Simulation summary

La₅AgS₈ [I4̄]
functional: HSE06
unit cell dimension a: 8.669 Å
lattice parameter c: 8.745 Å
mass per unit volume: 5.351 g/cm³
average distance from each atom to its closest neighbor: 2.873 Å
minimum first-shell coordination distance d_min of La: 2.868 Å
longest La bond length in the first coordination shell: 3.206 Å

ilmenite nickel titanium trioxide
functional: HSE06
unit cell dimension a: 5.025 Å
lattice parameter c: 13.80 Å
mass per unit volume: 5.103 g/cm³
average distance from each atom to its closest neighbor: 1.897 Å
measured: a = 5.03, c = 13.79 Å, density = 5 g/cm³ (hexagonal, 298 K)

GaBN₂ [P6̄m2]
functional: HSE06+D3
unit cell dimension a: 2.913 Å
lattice parameter c: 7.266 Å
mass per unit volume: 3.375 g/cm³
average distance from each atom to its closest neighbor: 1.682 Å
minimum first-shell coordination distance d_min of Ga: 1.682 Å
longest Ga bond length in the first coordination shell: 1.682 Å

Cu₂CoS₃ [Pmmn], -0.5% uniaxial strain along [001]
functional: r²SCAN
unit cell dimension a: 3.749 Å
lattice parameter b: 11.23 Å
lattice parameter c: 5.087 Å
mass per unit volume: 4.375 g/cm³
average distance from each atom to its closest neighbor: 2.147 Å
minimum first-shell coordination distance d_min of Cu: 2.229 Å

BAl₆P₂As₅ [Imm2]
functional: r²SCAN
unit cell dimension a: 3.861 Å
lattice parameter b: 3.870 Å
lattice parameter c: 39.00 Å
mass per unit volume: 3.472 g/cm³
average distance from each atom to its closest neighbor: 2.367 Å
minimum first-shell coordination distance d_min of Al: 2.366 Å

C6H3Cl3 [C2/c]
functional: HSE06+D3
unit cell dimension a: 9.555 Å
lattice parameter b: 11.32 Å
lattice parameter c: 7.227 Å
mass per unit volume: 1.648 g/cm³
average distance from each atom to its closest neighbor: 1.315 Å
β angle of the conventional unit cell: 110.7 degrees

Ti₃MoAl₂ [P3̄m1], +0.75% uniaxial strain along [0001]
functional: r²SCAN
unit cell dimension a: 4.472 Å
lattice parameter c: 5.553 Å
mass per unit volume: 5.068 g/cm³
average distance from each atom to its closest neighbor: 2.706 Å
minimum first-shell coordination distance d_min of Ti: 2.675 Å
longest Ti bond length in the first coordination shell: 3.235 Å

layered perovskite SRO214 [I4/mmm], at 5 GPa
functional: r²SCAN
unit cell dimension a: 3.819 Å
lattice parameter c: 12.68 Å
mass per unit volume: 6.114 g/cm³
average distance from each atom to its closest neighbor: 2.095 Å
minimum first-shell coordination distance d_min of O: 1.909 Å
longest O bond length in the first coordination shell: 2.067 Å
measured: Sr2RuO4 (K2NiF4 type, I4/mmm) at ambient pressure: a = 3.87, c = 12.74 Å, density = 5.911 g/cm³